First-principles data

Q: What does transition-state theory with Eckart tunneling on PW6B95-D3(BJ)//ωB97X-D3(BJ) give for In(CH₃)₃ + (CH₃)₃CNH₂ → In((CH₃)₃CNH)(CH₃)₂ + CH₄ (protonolysis, gas phase) (remark: the same calculation in ωB97M-V missed its lab check on rates)?
A: The log10 of the rate constant in cm³ molecule⁻¹ s⁻¹ (100 °C, high-pressure limit) is -24.4, the log10 of the rate constant in cm³ molecule⁻¹ s⁻¹ (200 °C, high-pressure limit) is -22.7, the log10 of the rate constant in cm³ molecule⁻¹ s⁻¹ (300 °C, high-pressure limit) is -21.5 and the log10 of the rate constant in cm³ molecule⁻¹ s⁻¹ (400 °C, high-pressure limit) is -20.6.

Task: estimate the transition-state theory with Eckart tunneling on CCSD(T)//ωB97X-D3(BJ) result for the gas-phase insertion SiH2I2 + GeH2 → GeH3SiHI2 (remark: the same calculation in ωB97M-V missed its lab check on rates; part of the path wasn't followed, so the barrier may be higher; overstated, as the saddle lies below the reactants; may be far slower at low pressure; its basis overbinds saddles with such heavy atoms, so the barrier is probably too low).
Answer: log10 of the rate constant in cm³ molecule⁻¹ s⁻¹ (100 °C, high-pressure limit) -10.3, log10 of the rate constant in cm³ molecule⁻¹ s⁻¹ (200 °C, high-pressure limit) -10.9, log10 of the rate constant in cm³ molecule⁻¹ s⁻¹ (300 °C, high-pressure limit) -11.4 and log10 of the rate constant in cm³ molecule⁻¹ s⁻¹ (400 °C, high-pressure limit) -11.6

Q: What does transition-state theory with Eckart tunneling on PBE0-D3(BJ)//ωB97X-D3(BJ) give for the gas-phase oxygen atom transfer (OAT) reaction of PtCl₂(CO)₂ with N₂O forming PtOCl₂(CO)₂ and N₂ (remark: the same calculation in ωB97M-V missed its lab check on rates; a lower saddle may exist; needs a change of spin, so may be far slower; a path in another spin may be far faster; strong spin-orbit coupling is left out; a far lower saddle may exist)?
A: The log10 of the rate constant in cm³ molecule⁻¹ s⁻¹ (100 °C, triplet path, high-pressure limit) is -55.7, the log10 of the rate constant in cm³ molecule⁻¹ s⁻¹ (200 °C, triplet path, high-pressure limit) is -46.5, the log10 of the rate constant in cm³ molecule⁻¹ s⁻¹ (300 °C, triplet path, high-pressure limit) is -40.5 and the log10 of the rate constant in cm³ molecule⁻¹ s⁻¹ (400 °C, triplet path, high-pressure limit) is -36.3.

Task: estimate the transition-state theory with Eckart tunneling on PBE0-D3(BJ)//ωB97X-D3(BJ) result for InH₂Cl + SiH₄ → InH₃ + SiH₃Cl (gas-phase ligand exchange) (remark: not checked against measurements).
Answer: log10 of the rate constant in cm³ molecule⁻¹ s⁻¹ (100 °C, high-pressure limit) -22.7, log10 of the rate constant in cm³ molecule⁻¹ s⁻¹ (200 °C, high-pressure limit) -20.5, log10 of the rate constant in cm³ molecule⁻¹ s⁻¹ (300 °C, high-pressure limit) -19.1 and log10 of the rate constant in cm³ molecule⁻¹ s⁻¹ (400 °C, high-pressure limit) -18.1

Q: What does transition-state theory with Eckart tunneling on ωB97M-V//ωB97X-D3(BJ) give for the gas-phase ligand exchange Pt(CH3)2(CO)2 + SiCl(CH3)3 → Pt(CH3)Cl(CO)2 + Si(CH3)4 (remark: not checked against measurements)?
A: The log10 of the rate constant in cm³ molecule⁻¹ s⁻¹ (100 °C, high-pressure limit) is -43.9, the log10 of the rate constant in cm³ molecule⁻¹ s⁻¹ (200 °C, high-pressure limit) is -38.0, the log10 of the rate constant in cm³ molecule⁻¹ s⁻¹ (300 °C, high-pressure limit) is -34.1 and the log10 of the rate constant in cm³ molecule⁻¹ s⁻¹ (400 °C, high-pressure limit) is -31.3.

Task: estimate the transition-state theory with Eckart tunneling on r2SCAN-D4//ωB97X-D3(BJ) result for the gas-phase protolysis Mo(N(CH3)2)4 + CH3CH(CH3)OH → Mo(CH3CH(CH3)O)(N(CH3)2)3 + HN(CH3)2 (remark: the same calculation in ωB97M-V missed its lab check on rates).
Answer: log10 of the rate constant in cm³ molecule⁻¹ s⁻¹ (100 °C, high-pressure limit) -17.0, log10 of the rate constant in cm³ molecule⁻¹ s⁻¹ (200 °C, high-pressure limit) -16.8, log10 of the rate constant in cm³ molecule⁻¹ s⁻¹ (300 °C, high-pressure limit) -16.6 and log10 of the rate constant in cm³ molecule⁻¹ s⁻¹ (400 °C, high-pressure limit) -16.4

Task: estimate the transition-state theory with Eckart tunneling on ωB97M-V//ωB97X-D3(BJ) result for the gas-phase protolysis TaH3Cp2 + CH3SH → TaH2(CH3S)Cp2 + H2 (remark: this method missed its lab check on rates).
Answer: log10 of the rate constant in cm³ molecule⁻¹ s⁻¹ (100 °C, high-pressure limit) -33.0, log10 of the rate constant in cm³ molecule⁻¹ s⁻¹ (200 °C, high-pressure limit) -29.0, log10 of the rate constant in cm³ molecule⁻¹ s⁻¹ (300 °C, high-pressure limit) -26.4 and log10 of the rate constant in cm³ molecule⁻¹ s⁻¹ (400 °C, high-pressure limit) -24.6

Task: estimate the transition-state theory with Eckart tunneling on CCSD(T)//ωB97X-D3(BJ) result for the vapor-phase conversion of IrCl(CO)₃ into IrH(SiHCl₂)Cl(CO)₃ via SiH₂Cl₂ oxidative addition (remark: the same calculation in ωB97M-V missed its lab check on rates; may be far slower at low pressure; its basis overbinds saddles with such heavy atoms, so the barrier is probably too low).
Answer: log10 of the rate constant in cm³ molecule⁻¹ s⁻¹ (100 °C, high-pressure limit) -18.0, log10 of the rate constant in cm³ molecule⁻¹ s⁻¹ (200 °C, high-pressure limit) -17.4, log10 of the rate constant in cm³ molecule⁻¹ s⁻¹ (300 °C, high-pressure limit) -17.0 and log10 of the rate constant in cm³ molecule⁻¹ s⁻¹ (400 °C, high-pressure limit) -16.7

Task: estimate the transition-state theory with Eckart tunneling on r2SCAN-D4//ωB97X-D3(BJ) result for the gas-phase protolysis Rh(MeCp)(chd) + N2H4 → Rh(NH2NH)(chd) + MeCpH (MeCpH: 1-methylcyclopentadiene, chd: 1,3-cyclohexadiene) (remark: the same calculation in ωB97M-V missed its lab check on rates).
Answer: log10 of the rate constant in cm³ molecule⁻¹ s⁻¹ (100 °C, high-pressure limit) -31.3, log10 of the rate constant in cm³ molecule⁻¹ s⁻¹ (200 °C, high-pressure limit) -27.8, log10 of the rate constant in cm³ molecule⁻¹ s⁻¹ (300 °C, high-pressure limit) -25.5 and log10 of the rate constant in cm³ molecule⁻¹ s⁻¹ (400 °C, high-pressure limit) -23.8